Computed values

DFT-PBEsol predicts that Ca/Ta co-doped zinc-blende AlN (8.33% Ca and 4.17% Ta, as fractions of cation sites) (unstressed, disorder represented by a single Al₄₂Ca₄Ta₂N₄₈ quasirandom cell) (remark: not checked against measurements) has a unit-cell parameter a of 4.464 Å.
ωB97M-V//ωB97X-D3(BJ) predicts that loss of NH₂ from gas-phase In(NH₂)₃⁺ to form In(NH₂)₂⁺ (remark: not checked against measurements) has an E_diss at 0 K of 1.29 eV.
HSE06 (partly with r2SCAN force constants) + T-matrix and Boltzmann transport gives Mo at the Ga position (Mo_Ga) in corundum-type Ga₂O₃ (1×10²⁰ cm⁻³ of defects in the +3 charge state, neglecting phonon-carrier scattering) (remark: the same calculation in r2SCAN missed its lab check on dopants that give free carriers; the change in the bonds probably reaches beyond the atoms calculated) an average mass-only phonon-defect scattering rate at 1.5 THz of 0.040 ns⁻¹, an average mass-only phonon-defect scattering rate at 2 THz of 0.15 ns⁻¹, an average mass-only phonon-defect scattering rate at 3 THz of 1.5 ns⁻¹, an average mass-only phonon-defect scattering rate at 4 THz of 9.8 ns⁻¹, an average mass-only phonon-defect scattering rate at 6 THz of 9.3 ns⁻¹ and an average mass-only phonon-defect scattering rate at 8 THz of 10 ns⁻¹.
harmonic transition-state theory on RPBE//rev-vdW-DF2 gives cyclo[CCCHCHCHCH]_ad → CHCHCHCHCC_ad on the (111) surface of Mo a base-10 logarithm of the forward reaction rate constant in s⁻¹ at 200 °C of 5.8, a base-10 logarithm of the forward reaction rate constant in s⁻¹ at 300 °C of 7.0, a base-10 logarithm of the forward reaction rate constant in s⁻¹ at 400 °C of 7.9 and a 300 °C reverse rate constant, log10(k/s⁻¹) of 4.5.